DFT results

Formula, Symmetry, System, Theory, Result
Ba2AuP, R3m, -, DD-RSH-CAM, calculated widest gap near the Fermi level 1.446 eV; calculated gap between filled and empty levels 1.446 eV
orthorhombic Cu₂ScSi, Cmcm, "Sb dopant on a Si site (Sb_{Si}), 1 out of 8", MACE-MPA-0 (machine-learned potential), substitution energy 0.69 eV